Calculated properties

Cu6Hg3As4S12 (space group R3) | HSE06 hybrid DFT | net moment: 0.00 μB per atom
K3NaCu4Se4 (space group #164) | HSE06 hybrid DFT | calculated band gap: 1.34 eV